[Boltzmann equation in r2SCAN+U, with Sn's mass set to 47.9] Li4Sn5O12 (C2/c), temperature: 300, mass of: Sn, mass: 47.9: share of the heat-carrying phonons' scattering that is by four-phonon collisions at 300 K by the Boltzmann equation in r2SCAN+U, with one element's mass changed = 7.3 %, free path beyond which half of the heat is carried at 300 K by the Boltzmann equation in r2SCAN+U, with one element's mass changed = 29.5 nm, lattice thermal conductivity along a at 300 K by the Boltzmann equation in r2SCAN+U, with one element's mass changed = 6.17 W/(m K), lattice thermal conductivity along b at 300 K by the Boltzmann equation in r2SCAN+U, with one element's mass changed = 5.33 W/(m K), lattice thermal conductivity along c at 300 K by the Boltzmann equation in r2SCAN+U, with one element's mass changed = 4.17 W/(m K)